DFT results

1. TlAt in Fm-3m, #225: DFT (LDA) elastic constant C44 3.10 GPa, Poisson's ratio (Hill average) 0.324, longitudinal speed of sound in a polycrystal 1.999 km/s, transverse speed of sound in a polycrystal 1.021 km/s, elastic Debye temperature 98.59 K
2. ordered NaTa0.5Nb0.5O3 in R3, #146: MACE-MPA-0 (machine-learned potential) elastic constant C44 47.42 GPa, Poisson's ratio (Hill average) 0.278, longitudinal speed of sound in a polycrystal 5.805 km/s, transverse speed of sound in a polycrystal 3.219 km/s, elastic Debye temperature 461.1 K
3. MoNi3Cu4 in P-4m2, #115: PET-OMat-S (machine-learned potential) elastic constant C44 88.54 GPa, Poisson's ratio (Hill average) 0.364, longitudinal speed of sound in a polycrystal 5.180 km/s, transverse speed of sound in a polycrystal 2.397 km/s, elastic Debye temperature 351.9 K
4. ZrTiMoPd in P4mm, #99: PET-OMat-S (machine-learned potential) elastic constant C44 33.62 GPa, Poisson's ratio (Hill average) 0.369, longitudinal speed of sound in a polycrystal 4.967 km/s, transverse speed of sound in a polycrystal 2.265 km/s, elastic Debye temperature 294.0 K
5. NbCo4Ge3 in I4/mmm, #139: DFT-HSE06 (remark: doubtful: it relaxed to a cell whose proportions differ from the given one's by over 8%) elastic constant C44 -48.03 GPa, largest spin moment on one atom 1.406 μB
6. BaTa7O9 in P4/mmm: PET-OMAD-S (machine-learned potential) elastic constant C44 107.3 GPa, Poisson's ratio (Hill average) 0.263, longitudinal speed of sound in a polycrystal 5.718 km/s, transverse speed of sound in a polycrystal 3.242 km/s, elastic Debye temperature 461.0 K
7. NbCo2Cu in I4/mmm, #139: MACE-MPA-0 (machine-learned potential) elastic constant C44 132.9 GPa, Poisson's ratio (Hill average) 0.326, longitudinal speed of sound in a polycrystal 5.855 km/s, transverse speed of sound in a polycrystal 2.974 km/s, elastic Debye temperature 426.0 K
8. scheelite-type BaWO4 in I41/a, started as C2/c: PET-OMAD-S (machine-learned potential) (remark: doubtful: a label or description may not fit the structure that was computed) elastic constant C44 26.19 GPa, energy relative to the I41/a structure 0.000 meV/atom
9. ordered Hf0.5Ti2.5Fe2Cu in I4/mmm, #139: MACE-MPA-0 (machine-learned potential) elastic constant C44 64.87 GPa, Poisson's ratio (Hill average) 0.318, longitudinal speed of sound in a polycrystal 5.413 km/s, transverse speed of sound in a polycrystal 2.798 km/s, elastic Debye temperature 388.3 K
10. KBiZr2O6 in R3, #146: MACE-MPA-0 (machine-learned potential) elastic constant C44 48.92 GPa, Poisson's ratio (Hill average) 0.255, longitudinal speed of sound in a polycrystal 5.357 km/s, transverse speed of sound in a polycrystal 3.071 km/s, elastic Debye temperature 413.0 K
11. Mg2Cd5S5Se2 in R3m: PET-OMAD-S (machine-learned potential) elastic constant C44 39.55 GPa, Poisson's ratio (Hill average) 0.282, longitudinal speed of sound in a polycrystal 4.680 km/s, transverse speed of sound in a polycrystal 2.578 km/s, elastic Debye temperature 316.0 K
12. InGa2B2Sb5 in R3m, #160: MACE-MPA-0 (machine-learned potential) elastic constant C44 22.05 GPa, Poisson's ratio (Hill average) 0.318, Vickers hardness (empirical estimate) 3.384 GPa, longitudinal speed of sound in a polycrystal 3.864 km/s, transverse speed of sound in a polycrystal 1.997 km/s, elastic Debye temperature 224.3 K
13. TiW3C2N2 in P3m1, #156: PET-OMat-S (machine-learned potential) elastic constant C44 193.8 GPa, Poisson's ratio (Hill average) 0.241, longitudinal speed of sound in a polycrystal 6.795 km/s, transverse speed of sound in a polycrystal 3.970 km/s, elastic Debye temperature 600.5 K
14. Mg4TaAg5 in P4/mmm: PET-OMat-S (machine-learned potential) elastic constant C44 57.29 GPa, Poisson's ratio (Hill average) 0.340, longitudinal speed of sound in a polycrystal 3.850 km/s, transverse speed of sound in a polycrystal 1.897 km/s, elastic Debye temperature 241.1 K
15. ordered Hg0.8Cd0.2Se0.4Te0.6 in R3m, #160: MACE-MPA-0 (machine-learned potential) elastic constant C44 11.83 GPa, Poisson's ratio (Hill average) 0.334, longitudinal speed of sound in a polycrystal 2.816 km/s, transverse speed of sound in a polycrystal 1.406 km/s, elastic Debye temperature 144.3 K
16. V4Ru3Co in P4/mmm, #123: SevenNet-0 (machine-learned potential) elastic constant C44 42.73 GPa, Poisson's ratio (Hill average) 0.413, longitudinal speed of sound in a polycrystal 5.454 km/s, transverse speed of sound in a polycrystal 2.099 km/s, elastic Debye temperature 299.6 K